DFT results

Formula  Space group  Case  Theory  Remark  Result
amorphous SiO₂ surface with an OH density of 4.1 nm⁻²  -  reaction O-H* + Ru(PhEt)(Et-chd) → O-Ru(PhEt)(Et-chd·H)* (Ru(PhEt)(Et-chd) = (1-ethyl-1,4-cyclohexadiene)(ethylbenzene)ruthenium) at a full inhibitor layer of (dimethylamino)trimethylsilane (bound by SiMe3(NMe2) + H* → SiC3H9* + C2H7N; 2.8 per nm²), 1.45 nm² surface unit cell, gas-phase pressure of 10 Pa  transition-state theory on rev-vdW-DF2//r2SCAN+rVV10  not checked against measurements; a higher saddle may lie on the way; a spectator ligand has slipped on or left its metal; an unconfirmed saddle; crowded by its periodic images; one patch of a glass that a learned potential made; the slab has a lower form; with estimated vibrations  Arrhenius activation energy of the surface reaction starting from the adsorbed state at 250 °C 3.90 eV; log k (base 10, k in s⁻¹) for the surface reaction from the adsorbed state at 250 °C -24.5; log₁₀ of the forward reaction rate per surface site (s⁻¹) at 250 °C, back reaction ignored -34.9
the gas-phase ion-pair formation e⁻ + AlF2Br → AlF2⁺ + Br⁻ + e⁻  -  -  CCSD(T)//ωB97X-D3(BJ)  not checked against measurements  thermochemical onset at 0 K 9.65 eV
PH₃(a) → PH₂(a) + H(a) on the Si-terminated (111) face of CoSi₂  -  -  RPBE//rev-vdW-DF2  not checked against measurements  reaction energy with each species adsorbed separately -0.12 eV
oxidation of the Si–Ge bond in Si(OSiH₃)₂(GeH₃)-GeH₃ (a cluster model of native-oxide-covered SiGe) by aqueous H₂O₂  -  3 more waters included explicitly, 1 mol dm⁻³ etchant, oxidation proceeds stepwise  LC-ωPBE-D3(BJ)/SMD//B3LYP-D4  this method missed its lab check; the change with temperature is unreliable; ωB97M-V's barriers for Ge and SiGe are far above those from measured etch rates  log₁₀(k_TST/s⁻¹) per bond (80 °C, [etchant] = 1 M) -6.7
AlN (aluminium nitride)  -  O_N, charge 0, spin 1/2, about Cs symmetry, nucleus: Al with 4 N at 1.89 to 1.92 Å, 2.95 Å from the atom with the most spin  PBEsol on HSE06 geometries  this charge is never the stable one; the isotropic part lacks core polarization  isotropic ²⁷Al HFCC -4.38 MHz; ²⁷Al anisotropic hyperfine constant b (A∥ = a + 2b) 2.44 MHz
monoclinic InGaZnO₄ (indium gallium zinc oxide)  P2/m, monoclinic  Ga_Zn-V_In, ordered cation sublattice, most stable configuration taken separately for each charge state  DFT-HSE06  the supercell may bias an open shell's anisotropy; not checked against measurements  P_min (q = -1, E_F at VBM), lowest principal value of the elastic dipole tensor P_ij (P > 0 for expansion) -4.0 eV; middle eigenvalue of the elastic dipole tensor, charge state -1, E_F at the valence band maximum (positive for lattice expansion) -0.1 eV; P_max(q = -1, E_F = E_VBM), largest eigenvalue of the elastic dipole tensor (positive = expansion) 1.8 eV
beta-trisilicon tetranitride  -  Nᵢ, charge +2, spin 1/2, about Cs symmetry, nucleus: N with 3 Si at 1.67 to 1.74 Å, 2.57 Å from the atom with the most spin  r2SCAN on HSE06 geometries  in a test radical the isotropic part was over 25% off the all-electron value  ¹⁴N isotropic hyperfine coupling constant 12.3 MHz; dipolar hyperfine coupling T of ¹⁴N (A∥ = A_iso + 2T) 4.65 MHz
an interstitial O2 molecule in amorphous In-Ga-Zn oxide (In:Ga:Zn = 1:1:2)  -  Fermi level at the conduction band minimum, against O2 gas  DD-PBE0  a learned potential made the glass; not checked against measurements, and a related check on crystals missed; without dispersion  standard deviation of the formation energy across sites adjacent to voids in charge state 0 0.46 eV; standard deviation of the formation energy across sites adjacent to voids in charge state -1 0.53 eV; standard deviation of the formation energy across sites adjacent to voids in charge state -2 0.67 eV
gas-phase DI channel e⁻ + AlH₂F → 2e⁻ + AlH₂⁺ + F  -  -  CCSD(T)//ωB97X-D3(BJ)  not checked against measurements  thermochemical onset at 0 K 13.94 eV
gas-phase ion-pair formation e⁻ + SnMe3(iPr) → SnMe3⁻ + iPr⁺ + e⁻  -  -  r2SCAN-D4//ωB97X-D3(BJ)  not checked against measurements  thermochemical onset at 0 K 8.22 eV
(110)-oriented copper with a clean surface  -  etch step HCl(g) → Cl (on 2 Cu) + H (on 3 Cu) (HCl breaking its H-Cl bond), cell area 1.08 nm²  r2SCAN+rVV10  not checked against measurements  E_ads before reaction (negative = bound) -0.42 eV; reaction energy from the separated reactants to the product -1.91 eV
CH₂NH₂* → CH₂* + NH₂* on Si-terminated tetragonal WSi₂(112)  -  -  harmonic transition-state theory on r2SCAN+rVV10//rev-vdW-DF2  the same calculation in rev-vdW-DF2 missed its lab check on barriers; the surface itself rearranges  log₁₀(k_−1/s⁻¹), reverse step, per site with θ = 1 for each reacting adsorbate, T = 300 °C -5.7
wurtzite Ga₀.₇₅Sc₀.₂₅N doped with 16.7% La on the cation sites  -  stress-free, Ga₂₈Sc₁₂La₈N₄₈ SQS supercell, one configuration, monodomain  DFT-HSE06  not checked against measurements  piezoelectric stress coefficient e33 1.63 C/m2; piezoelectric stress coefficient e31 -0.53 C/m2; piezoelectric stress coefficient e15 -0.39 C/m2; piezoelectric modulus e31,f of a laterally clamped film -1.38 C/m2
amorphous InGaO_x (In/Ga = 1/2)  -  O atom (bonded to 1 In and 2 Ga; 2.92 Å from the defect) at an O vacancy holding one H (charge -1; as H on metal; the missing O was bonded to 1 In and 3 Ga; nearest metals In at 2.0 Å, Ga at 2.1 Å, Ga at 2.2 Å, Ga at 2.4 Å and Ga at 3.2 Å)  LAK on r2SCAN geometries  such values missed their lab check; a learned potential made the glass; metals trap two of the electrons, and in HSE06 such forms are almost never as stable as charge +1  ¹⁷O quadrupolar coupling constant C_Q 4.26 MHz
gaseous TiOI2⁻  -  doublet, anion of: diiodooxotitanium  ωB97X-D3(BJ)  -  zero-point energy correction 0.113 eV
the reaction Ti(C2H5)CpCl2* + H* → TiCpCl2* + C2H6* on Al-terminated γ-TiAl(110)  -  -  RPBE//rev-vdW-DF2  the barrier may be far too high, as the path may not begin at the reactant's lowest pose  reaction barrier referenced to the separately adsorbed reactants 1.16 eV